HSE06 hybrid DFT gives Ga5AsSb4 [#44] a calculated band gap of 0.65 eV. In the lab, GaAs0.2Sb0.8 (alloy, F-43m) shows a band gap of 0.68 eV (polycrystal, 300 K, optical).